{"formula": "amorphous In-Zn-O with In:Zn = 1:1", "case": "Zn atom (neighbours O at 1.98, 2.00, 2.01, 2.08 and 2.47 Å; H at 1.70 Å; nearest metal Zn at 2.89 Å; 1.7 Å from the defect) at interstitial H (charge 0; as H on metal; nearest metals Zn at 1.7 Å, In at 2.1 Å, In at 2.4 Å, In at 3.0 Å and In at 3.3 Å)", "xc": "r²SCAN", "remark": "a learned potential made the glass; the structure isn't a minimum in HSE06; this form is never the stable one in HSE06", "net s spin on the atom (in its PAW sphere) [electrons]": -0.014, "net p spin on the atom (in its PAW sphere) [electrons]": -0.009, "net d spin on the atom (in its PAW sphere) [electrons]": 0.103}
{"formula": "amorphous Ga-Zn-O with Ga:Zn = 1:1", "case": "Ga atom (neighbours O at 1.86, 1.88 and 1.94 Å; nearest metal Zn at 2.77 Å; 3.88 Å from the defect) with the most spin in its sphere at an O vacancy holding one H (charge 0; as H on metal; the missing O was bonded to 1 Ga and 3 Zn; nearest metals Zn at 2.0 Å, Zn at 2.0 Å, Ga at 2.0 Å, Zn at 2.1 Å and Zn at 3.6 Å)", "xc": "LAK on r2SCAN geometries", "remark": "a learned potential made the glass; this form is never the stable one in HSE06", "net s spin on the atom (in its PAW sphere) [electrons]": 0.102, "net p spin on the atom (in its PAW sphere) [electrons]": 0.090, "net d spin on the atom (in its PAW sphere) [electrons]": 0.014}
{"formula": "a-InGaZnO4 at a low density of 5.24 g/cm³", "case": "In atom (neighbours O at 2.05, 2.17, 2.18, 2.20, 2.32 and 2.60 Å; nearest metal Zn at 3.13 Å; 4.5 Å from the defect) at an O vacancy (charge +1; the missing O was bonded to 2 Ga and 1 Zn; nearest metals Ga at 1.8 Å, Ga at 1.8 Å, Zn at 2.2 Å, Ga at 3.2 Å and In at 3.4 Å)", "xc": "r²SCAN", "remark": "a learned potential made the glass; this form is never the stable one in HSE06", "net s spin on the atom (in its PAW sphere) [electrons]": 0.003, "net p spin on the atom (in its PAW sphere) [electrons]": 0.001, "net d spin on the atom (in its PAW sphere) [electrons]": 0.001}
{"formula": "a-InGaZnO (In:Ga:Zn = 5:1:6)", "case": "In atom (neighbours O at 2.05, 2.09 and 2.22 Å; nearest metal Zn at 3.09 Å; 2.04 Å from the defect) with the most spin in its sphere at an O vacancy (charge +1; the missing O was bonded to 1 In and 3 Zn; nearest metals In at 2.0 Å, Zn at 2.4 Å, Zn at 2.5 Å, Zn at 2.7 Å and Zn at 3.7 Å)", "xc": "LAK on r2SCAN geometries", "remark": "a learned potential made the glass; this form is never the stable one in HSE06", "net s spin on the atom (in its PAW sphere) [electrons]": 0.157, "net p spin on the atom (in its PAW sphere) [electrons]": 0.114, "net d spin on the atom (in its PAW sphere) [electrons]": -0.009}